Simulation summary

According to r2SCAN, Ni3CoGeSi3 (Pm) has an E_form of -0.40 eV/atom. According to MACE-MPA-0 (machine-learned potential), TiHfSrBaO6 (P42/mmc) has an E_form of -3.38 eV/atom. According to BLYP, HfTa3O8 (Immm) (remark: doubtful: it includes the strain energy of another functional's geometry) has an E_form of -2.96 eV/atom. According to PBEsol, SrMgHfZrO6 (Pmm2) has an E_form of -3.18 eV/atom. According to WC, W2NbC2N (P3m1) (remark: doubtful: it includes the strain energy of another functional's geometry) has an E_form of -0.62 eV/atom. At the PBEsol level, ZnAuH2 (P4/mmm) shows an E_form of 0.54 eV/atom. According to PBE+U, V6NaO15 (Cm) has an E_form of -2.33 eV/atom. In experiments on V6NaO15 (C2/m), the formation enthalpy is -1200 kcal/mol, or -2.365 eV/atom (298 K). At the r2SCAN+rVV10 level, Sb4S3Te3 (C2/m) shows an E_form of -0.18 eV/atom. According to PBEsol, SnNiPd2 (Pmmn) has an E_form of -0.39 eV/atom. At the r2SCAN level, monoclinic HfO2 (P21/c) (remark: doubtful: it includes the strain energy of another functional's geometry) shows an E_form of -3.80 eV/atom. Measurements on it find a formation enthalpy of -1144.7 kJ/mol (monoclinic, 298 K). At the PBE level, Cu7InO4 (C2/m) shows an E_form of -0.41 eV/atom. According to PBE, Hf4CN2 (I4/mmm) has an E_form of -1.32 eV/atom. According to PW91, Co9MoTa2 (R3m) (remark: doubtful: it includes the strain energy of another functional's geometry) has an E_form of -0.17 eV/atom. According to PBE, Nb2Zr2SrBa3O12 (I4mm) (remark: doubtful: it includes the strain energy of another functional's geometry) has an E_form of -3.16 eV/atom. According to PET-OMat-S (machine-learned potential), PbCdZn2 (F-43m) has an E_form of 0.20 eV/atom. According to SCAN, Zn4SeTe3 (I-42m) (remark: doubtful: it includes the strain energy of another functional's geometry) has an E_form of -0.54 eV/atom. According to PBE, Ge3P4 (P63/m) (remark: doubtful) has an E_form of 0.24 eV/atom. According to MACE-MPA-0 (machine-learned potential), InBP2 (P3m1) has an E_form of 0.16 eV/atom. According to r2SCAN, Al2LuLaO6 (I-42m) has an E_form of -3.62 eV/atom. According to MACE-MPA-0 (machine-learned potential), ZnAu7 (P2/m) has an E_form of -0.05 eV/atom. According to SevenNet-l3i5 (machine-learned potential), ZrTiBa2O6 (Fm-3m) has an E_form of -3.16 eV/atom. At the PBE level, Pt5Mo (Cm) (remark: doubtful: it includes the strain energy of another functional's geometry) shows an E_form of -0.11 eV/atom. According to PBE, Al2YLuO6 (Fm-3m) has an E_form of -3.14 eV/atom. According to PBEsol, PbHfCaSrO6 (F-43m) has an E_form of -2.52 eV/atom.